Formula; Space group; Case; Theory; Result
trigonal Nb2TaTiN4; P3m1; neutral Ti monovacancy, in-plane strain: +1.5% biaxial, plane: (0001), cell size: 32 atoms, μ_i = μ_i(pure element); MACE-MPA-0 (machine-learned potential); formation energy 2.91 eV
(11-20) CuPt-ordered In0.5Ga0.5As surface; R3m; 6.3 Å slab; PBE; surface formation energy 0.49 J/m²